First-principles data

formula  symmetry  theory  bulk modulus [GPa]
TaSi  P2_13  PBEsol  206